Calculated properties

1. orthorhombic CsRbAsP₂ in Fmmm, no. 69: r²SCAN+rVV10 formation energy -0.6 eV per atom
2. rhombohedral Sr₄N₂I in R3̄m, no. 166: r²SCAN+rVV10 formation energy -1.1 eV per atom
3. monoclinic SnTa₂Te₄ in P2₁/c, no. 14: r²SCAN+rVV10 formation energy -0.4 eV per atom
4. tetragonal Li₂CaGeSe₄ in I4̄2m, no. 121: r2SCAN formation energy -1.2 eV per atom